Calculated properties

the gas-phase ion-pair formation e⁻ + borazine → H5B3N3⁺ (SMILES [B]1NBNBN1) + H⁻ + e⁻ was studied in PBE0-D3(BJ)//ωB97X-D3(BJ) (remark: not checked against measurements), where its minimum energy thermochemically required for the reaction at 0 K equals 10.62 eV.
dissociative electron capture by gaseous BHCl₂ to give BCl₂ + H⁻ was studied in B2GP-PLYP-D3(BJ)//ωB97X-D3(BJ) (remark: not checked against measurements), where its minimum energy thermochemically required for the reaction at 0 K equals 3.87 eV.
Within B2GP-PLYP-D3(BJ)//ωB97X-D3(BJ), dissociative electron capture by gaseous GeH(OH)₃ to give Ge(OH)₃ + H⁻ (remark: not checked against measurements) is found to have a minimum energy thermochemically required for the reaction at 0 K of 2.95 eV.
Within B2GP-PLYP-D3(BJ)//ωB97X-D3(BJ), the EI fragmentation of gaseous Cu(O₂CH) to Cu⁺ (Cu(O₂CH) + e⁻ → Cu⁺ + O₂CH + 2e⁻) (remark: not checked against measurements) is found to have a minimum energy thermochemically required for the reaction at 0 K of 11.53 eV.
Within ωB97M-V//ωB97X-D3(BJ), the gas-phase DI channel e⁻ + WI₃ → 2e⁻ + WI₂⁺ + I (remark: not checked against measurements) is found to have a minimum energy thermochemically required for the reaction at 0 K of 10.78 eV.
Within ωB97M-V//ωB97X-D3(BJ), dissociative ionization of gaseous NbBr by electron impact to give Nb + Br⁺ + 2 e⁻ (remark: not checked against measurements; includes a large, rough spin-orbit shift) is found to have a minimum energy thermochemically required for the reaction at 0 K of 15.54 eV.
the gas-phase ion-pair formation e⁻ + ZnCpMe → ZnMe⁺ + Cp⁻ + e⁻ was studied in B2GP-PLYP-D3(BJ)//ωB97X-D3(BJ) (remark: not checked against measurements), where its minimum energy thermochemically required for the reaction at 0 K equals 8.49 eV.
Br⁺ fragment ion production via e⁻ + RhBr(CO)₃ → Rh(CO)₃ + Br⁺ + 2e⁻ in the gas phase was studied in r²SCAN-D4//ωB97X-D3(BJ) (remark: not checked against measurements), where its minimum energy thermochemically required for the reaction at 0 K equals 15.03 eV.
the gas-phase dissociative electron attachment e⁻ + GeH3(OiPr) → GeH3⁻ + OiPr was studied in r²SCAN-D4//ωB97X-D3(BJ) (remark: not checked against measurements), where its minimum energy thermochemically required for the reaction at 0 K equals 1.92 eV.
the gas-phase electron-impact dissociative ionization e + IrF₂(NH₂) → IrF₂⁺ + NH₂ + 2e was studied in CCSD(T)//ωB97X-D3(BJ) (remark: not checked against measurements), where its minimum energy thermochemically required for the reaction at 0 K equals 13.23 eV.
the fragmentation of an isolated RhCl₂(OH) molecule into RhCl₂⁻ and OH upon electron attachment was studied in B2GP-PLYP-D3(BJ)//ωB97X-D3(BJ) (remark: not checked against measurements; a ground state's spin is unsure), where its minimum energy thermochemically required for the reaction at 0 K equals -1.06 eV.
the gas-phase ion-pair process e⁻ + Ti(NH₂)₃ → Ti(NH₂)₂⁺ + NH₂⁻ + e⁻ was studied in B2GP-PLYP-D3(BJ)//ωB97X-D3(BJ) (remark: not checked against measurements), where its minimum energy thermochemically required for the reaction at 0 K equals 9.78 eV.
the gas-phase ion-pair dissociation e⁻ + WO₂(NH₂) → WO(NH₂)⁺ + O⁻ + e⁻ was studied in r²SCAN-D4//ωB97X-D3(BJ) (remark: not checked against measurements; a ground state's spin is unsure), where its minimum energy thermochemically required for the reaction at 0 K equals 13.80 eV.
gas-phase negative ion formation via e⁻ + SnFI → SnF⁻ + I was studied in PBE0-D3(BJ)//ωB97X-D3(BJ) (remark: not checked against measurements), where its minimum energy thermochemically required for the reaction at 0 K equals 1.69 eV.
the gas-phase dissociative electron attachment e⁻ + As(OH) → As + OH⁻ was studied in B2GP-PLYP-D3(BJ)//ωB97X-D3(BJ) (remark: not checked against measurements), where its minimum energy thermochemically required for the reaction at 0 K equals 1.46 eV.
dissociative electron attachment to gas-phase SeBr producing Se⁻ and Br was studied in r²SCAN-D4//ωB97X-D3(BJ) (remark: not checked against measurements), where its minimum energy thermochemically required for the reaction at 0 K equals 0.44 eV.
Within ωB97M-V//ωB97X-D3(BJ), gas-phase negative ion formation via e⁻ + ReH₄ → ReH₃⁻ + H (remark: not checked against measurements) is found to have a minimum energy thermochemically required for the reaction at 0 K of 1.41 eV.
Within PBE0-D3(BJ)//ωB97X-D3(BJ), the gas-phase ion-pair formation e⁻ + BCl2(OiPr) → BCl(OiPr)⁺ + Cl⁻ + e⁻ (remark: not checked against measurements) is found to have a minimum energy thermochemically required for the reaction at 0 K of 7.91 eV.
Within r²SCAN-D4//ωB97X-D3(BJ), gas-phase negative ion formation via e⁻ + OsOF₂ → OsOF⁻ + F (remark: not checked against measurements) is found to have a minimum energy thermochemically required for the reaction at 0 K of 2.38 eV.
the gas-phase dissociative electron attachment e⁻ + tBu-amd → (CH3)2CNC(CH3)NC(CH3)3⁻ + CH3 (parent molecule: the neutral radical of the N,N'-di-tert-butylacetamidinato ligand) was studied in PBE0-D3(BJ)//ωB97X-D3(BJ) (remark: not checked against measurements), where its minimum energy thermochemically required for the reaction at 0 K equals 0.91 eV.
the gas-phase dissociative ionization e⁻ + BH2(NHMe) → BH(NHMe) + H⁺ + 2 e⁻ was studied in B2GP-PLYP-D3(BJ)//ωB97X-D3(BJ) (remark: not checked against measurements), where its minimum energy thermochemically required for the reaction at 0 K equals 18.03 eV.
Within PBE0-D3(BJ)//ωB97X-D3(BJ), the gas-phase dissociative electron attachment e⁻ + AlMe2(NHMe) → AlMe(NHMe) + CH3⁻ (remark: not checked against measurements) is found to have a minimum energy thermochemically required for the reaction at 0 K of 3.49 eV.
Within r²SCAN-D4//ωB97X-D3(BJ), F⁺ fragment ion production via e⁻ + OsF₆ → OsF₅ + F⁺ + 2e⁻ in the gas phase (remark: not checked against measurements) is found to have a minimum energy thermochemically required for the reaction at 0 K of 21.48 eV.
the gas-phase DI channel e⁻ + InH₃(C₂H₄) → 2e⁻ + InH₂(C₂H₄)⁺ + H was studied in PBE0-D3(BJ)//ωB97X-D3(BJ) (remark: not checked against measurements), where its minimum energy thermochemically required for the reaction at 0 K equals 8.99 eV.